Simulation summary

PBE0-D3(BJ)/SMD//B3LYP-D4 run on aqueous Si-Cl bond hydrolysis in the halogen-etched Si model cluster Si(SiH3)3-Cl, 3 additional explicit water molecules, pure water, associative mechanism (remark: this method missed its lab check; the change with temperature is unreliable) finished: log10 of the Eyring rate constant per bond (s⁻¹) in pure water at 80 °C = 7.4, log10 of the Eyring rate constant per bond (s⁻¹) in pure water at 160 °C = 7.0
DLPNO-CCSD(T)/CBS//B3LYP-D4 plus ωB97M-V/SMD solvation run on aqueous cleavage of the B-O bond of [B(OH)3-OSiH3]⁻ (a cluster model of borosilicate glass) by F⁻, dissociative reaction path, 1 M etchant, 3 added explicit waters (remark: this method missed its lab check; the change with temperature is unreliable; continuum solvation is poor at so high a charge) finished: log10 of the pseudo-first-order Eyring rate constant per bond in s⁻¹ at 80 °C and 1 mol/L etchant = 1.2
ωB97M-V/C-PCM//B3LYP-D4 run on Si–N bond scission by aqueous HF/HCl in the SiN_x model cluster Si(NH2)3-NHSiH3, associative mechanism, 3 additional explicit waters, preformed etchant complex at 1 mol/L (remark: this method missed its lab check; the change with temperature is unreliable; probably overstates the barrier, as another protonated group would leave first; ωB97M-V's Si-N barriers are far below those from measured etch rates) finished: log10(k_Eyring/s⁻¹) per bond at 80 °C with 1 mol/L pre-associated etchant = 4.4
DLPNO-CCSD(T)/CBS//B3LYP-D4 plus ωB97M-V/SMD solvation run on HF-assisted hydrolysis of the Si-F bond of SiH(SiH3)2-F (cluster model of halogen-etched Si) in water, direct reaction in 1 M etchant without forming an adduct, 3 extra explicit solvent waters (remark: this method missed its lab check; the change with temperature is unreliable) finished: log10 of the pseudo-first-order Eyring rate constant per bond in s⁻¹ at 80 °C and 1 mol/L etchant = -1.5
LC-ωPBE-D3(BJ)/SMD//B3LYP-D4 run on the aqueous oxidation of the Si-Si bond of Si(SiH3)2F-SiH3 (a cluster model of silicon) by HO2⁻, 3 further explicit waters, etchant at 1 mol/L, multistep oxidation (remark: this method missed its lab check; the change with temperature is unreliable; rough, as its top isn't a saddle) finished: log10 of the pseudo-first-order Eyring rate constant per bond in s⁻¹ at 80 °C and 1 mol/L etchant = 6.4
PBE0-D3(BJ)/SMD//B3LYP-D4 run on Ge–H bond-breaking reaction of GeH(SiH3)F–H, a cluster model for SiGe, with OH⁻(aq), microsolvated by 3 extra waters, 1 mol/L etchant, associative route (remark: this method missed its lab check; the change with temperature is unreliable; ωB97M-V's barriers for Ge and SiGe are far above those from measured etch rates) finished: log10 of the pseudo-first-order Eyring rate constant per bond in s⁻¹ at 80 °C and 1 mol/L etchant = -1.4
ωB97M-V/C-PCM//B3LYP-D4 run on aqueous reaction Si(NH2)2(OH)-NH2 + F⁻ (Si–N cleavage, SiN_x cluster model), microsolvated by 3 extra waters, 1 mol/L etchant, associative route (remark: this method missed its lab check; the change with temperature is unreliable; ωB97M-V's Si-N barriers are far below those from measured etch rates) finished: log10 of the pseudo-first-order Eyring rate constant per bond in s⁻¹ at 80 °C and 1 mol/L etchant = 1.6
ωB97M-V/C-PCM//B3LYP-D4 run on the aqueous cleavage of the B-O bond of [B(OH)F2-OSiH3]⁻ (a cluster model of borosilicate glass) by OH⁻, 3 further explicit waters, etchant at 1 mol/L, dissociative path (remark: this method missed its lab check; the change with temperature is unreliable; continuum solvation is poor at so high a charge) finished: log10 of the pseudo-first-order Eyring rate constant per bond in s⁻¹ at 80 °C and 1 mol/L etchant = -2.8
ωB97M-V/C-PCM//B3LYP-D4 run on wet-etch step in which aqueous F⁻ breaks the Sn-N bond of Sn(OH)3-NHSn(OH)3 (a surface cluster model of surface-oxidized tin nitride), microsolvated by 3 extra waters, 1 mol/L etchant, metal binds the entering ligand first (remark: this method missed its lab check; the change with temperature is unreliable; the metal has fewer neighbors than in many solids, so may react far more easily than its film; the metal may hold too few waters; ωB97M-V's barriers on metals are below measured ones; forms with a further bridge, which can be much lower, were left out) finished: log10 of the pseudo-first-order Eyring rate constant per bond in s⁻¹ at 80 °C and 1 mol/L etchant = 2.7
PBE0-D3(BJ)/SMD//B3LYP-D4 run on the aqueous cleavage of the In-O bond of In(OH)2(H2O)-OIn(OH)2(H2O) (a cluster model of In2O3) by H2SO4, 3 further explicit waters, etchant at 1 mol/L, its parts already together, a path on which the metal first binds the new group (remark: this method missed its lab check; the change with temperature is unreliable; the metal has fewer neighbors than in many solids, so may react far more easily than its film; the metal may hold too few waters; ωB97M-V's barriers on metals are below measured ones; forms with a further bridge, which can be much lower, were left out) finished: log10(k_Eyring/s⁻¹) per bond at 80 °C with 1 mol/L pre-associated etchant = 5.4, log10(k_Eyring/s⁻¹) per bond at 160 °C with 1 mol/L pre-associated etchant = 6.6
r2SCAN-D4/SMD//B3LYP-D4 run on neutral aqueous hydrolysis of SiF3–OSiH3 (a cluster mimicking SiO2) at the Si–O bond, 3 additional explicit water molecules, pure water, associative mechanism (remark: this method missed its lab check; the change with temperature is unreliable) finished: log10 of the Eyring rate constant per bond (s⁻¹) in pure water at 80 °C = 7.8, log10 of the Eyring rate constant per bond (s⁻¹) in pure water at 160 °C = 7.4
r2SCAN-D4/SMD//B3LYP-D4 run on splitting of the silicon–oxygen bond in SiF3-OB(OH)3⁻, a molecular model of borosilicate glass, on reaction with HF in water, microsolvated by 3 extra waters, 1 mol/L etchant, associative route (remark: this method missed its lab check; the change with temperature is unreliable) finished: log10 of the pseudo-first-order Eyring rate constant per bond in s⁻¹ at 80 °C and 1 mol/L etchant = 9.2